{"formula": "thermal ALD recipe for CoAl on CoAl(110) (Al/Co termination, pulse 1: Co(acac)2, pulse 2: Al(C2H5)3)", "case": "doses: 10 Pa for 2 s then 100 Pa for 10 s, with 5 s purges, acac: acetylacetonate", "xc": "a mean-field microkinetic model on RPBE//rev-vdW-DF2 (worse than guessing on published processes)", "remark": "this model missed its lab check; the model has no sink for the precursor's carbon, so any that stays limits growth; no growth of CoAl, with solid C favoured; that may be false, as this functional puts deposition too far uphill", "net Al growth per cycle (100 °C) [atoms/nm²]": 0.00, "net Co growth per cycle (100 °C) [atoms/nm²]": 0.00, "net Al growth per cycle (200 °C) [atoms/nm²]": 0.00, "net Co growth per cycle (200 °C) [atoms/nm²]": 0.00, "net Al growth per cycle (400 °C) [atoms/nm²]": 0.00, "net Co growth per cycle (400 °C) [atoms/nm²]": 0.00}
{"formula": "gas-phase reaction Cd(NH2)2 → Cd(NH2) + NH2", "xc": "a collision-limit estimate on ωB97M(2)//PBE0-D3(BJ)", "remark": "not checked against measurements", "log10 of an upper bound on the high-pressure rate constant in s⁻¹ (200 °C)": -14.5, "log10 of an upper bound on the high-pressure rate constant in s⁻¹ (300 °C)": -8.8, "log10 of an upper bound on the high-pressure rate constant in s⁻¹ (400 °C)": -4.9}
{"formula": "otherwise hydrogen-terminated Si(110) surface", "case": "band of the Si-H stretch of SiH bonded to three Si (one mode per cell) at the reacting site before the step SiH2Cl* → SiH* + HCl(g) (at two bonded surface atoms (Ge-SiH2Cl and Ge-H)), 1.3 nm² surface cell", "xc": "GGA-PBEsol", "mean length of the stretching bonds [Å]": 1.513}
{"formula": "reaction Ru(CH3)Cp(CO)2(g) + 14 O3(g) → Ru(s) + 8 CO2(g) + 4 H2(g) + 14 O2(g)", "xc": "optB88-vdW//rev-vdW-DF2", "remark": "this method missed its lab check, putting depositions too far uphill", "electronic reaction energy [eV]": -47.81, "reaction free energy with each gas at 1 bar (200 °C) [eV]": -55.14, "reaction free energy with each gas at 1 bar (300 °C) [eV]": -56.59, "reaction free energy with each gas at 1 bar (400 °C) [eV]": -58.01}
{"formula": "bare Co(0001) surface", "case": "Cl atom (bonded to 3 Co of the surface) of reacted HCl (split into Cl (on Co) and H (on Co)), 1.19 nm⁻² coverage", "xc": "RPBE ΔSCF on r2SCAN+rVV10 geometries", "remark": "other products may be lower", "core-level Cl 2p3/2 binding energy (from the Fermi level, calibrated to one measured line) [eV]": 198.74}
{"formula": "amorphous SiO2 (densified)", "case": "reaction Si-O + HF → Si-F + H-O of one molecule with one Si-O bond, one bond selected for low ETS, r = 1.65 Å, CN(attacked Si) = 4 O, CN(leaving O) = 2 Si, θ(Si–O–Si) = 124°", "xc": "PBE0-D3(BJ) on r2SCAN+rVV10 geometries", "remark": "not checked against measurements; the glass is a bond-switching model", "energy of the molecule beside the bond before it reacts (relative to the free gas and the empty glass) [eV]": 0.09}
{"formula": "CH3O* → CH3* + O* on the Mo/N-terminated β-Mo2N(001) surface", "xc": "harmonic transition-state theory on r2SCAN+rVV10//rev-vdW-DF2", "remark": "the same calculation in rev-vdW-DF2 missed its lab check on barriers", "log10 of the forward rate constant in s⁻¹ (200 °C)": -2.6, "log10 of the forward rate constant in s⁻¹ (300 °C)": 0.1, "log10 of the forward rate constant in s⁻¹ (400 °C)": 2.0, "log10 of the backward rate constant in s⁻¹ (300 °C, per site at unit coverages)": -6.3}
{"formula": "the gas-phase ion-pair formation e⁻ + GeMe2(NMe2) → GeMe2⁺ + NMe2⁻ + e⁻", "xc": "ωB97M-V//ωB97X-D3(BJ)", "remark": "not checked against measurements", "thermochemical threshold energy at 0 K [eV]": 9.31}